Calculated properties

Formula & Space group & Theory & m$_{e}$* [m0] \\
\hline
MgCdMnF$_{6}$ & P-31c & r²SCAN+U & 0.55 \\
LiGaGeO$_{4}$ & R-3 & r2SCAN & 0.44 \\
ScCmSe3 & Cmcm & r2SCAN & 0.62 \\
LiPdCl$_{4}$ & P-1 & r²SCAN+rVV10 & 3.30 \\
Sr2ZnBiSb & Cmc21 & r²SCAN+rVV10 & 0.13 \\
Ca(H$_{2}$PO$_{2}$)$_{2}$ (calcium hypophosphite) & C2/c & r²SCAN+rVV10 & 2.70 \\
Sr$_{2}$BiFeO$_{6}$ & Fm-3m & r²SCAN+U & 0.30 \\
C$_{18}$H$_{16}$N$_{2}$PtS$_{2}$ & Cc & r²SCAN+rVV10 & 20.00 \\
Li$_{2}$ScGaBr$_{6}$ & R3 & r²SCAN+rVV10 & 3.50 \\
RbSCl$_{3}$ & P-1 & r²SCAN+rVV10 & 3.20 \\
C$_{20}$H$_{17}$ClN$_{2}$O$_{4}$ & P1 & r²SCAN+rVV10 & 18.00 \\
Mn$_{2}$Si$_{2}$O$_{7}$ & C2/m & r²SCAN+U & 1.40 \\
Cs$_{2}$KCd$_{2}$Br$_{7}$ & I4/mmm & r²SCAN+rVV10 & 0.39 \\
La$_{2}$MgHfO$_{6}$ & P2$_{1}$/c & r2SCAN & 4.30 \\
VNICl$_{3}$ & P-1 & r²SCAN+U+rVV10 & 27.00 \\
Bi$_{2}$O$_{2}$(SeO$_{4}$) & Ccce & r2SCAN & 0.50 \\
Sr5Fe4MoO15 & C2/m & r²SCAN+U & 0.79 \\
YAl$_{3}$C$_{3}$ & P6$_{3}$/mmc & r2SCAN & 0.33 \\
Li$_{2}$OsO$_{5}$ & Cc & r2SCAN & 8.00 \\
Li$_{4}$Mn(BO$_{3}$)$_{2}$ & Pnnm & r²SCAN+U & 0.62 \\
La2MgMoO6 & P21/c & r²SCAN+U & 26.00 \\
Na$_{5}$AgF$_{6}$ & C2/m & r2SCAN & 0.62 \\
calciotantite (CaTa$_{4}$O$_{11}$) & - & r2SCAN & 2.80 \\
Zn2Te3O7(TeO3) & Pnma & r2SCAN & 1.60 \\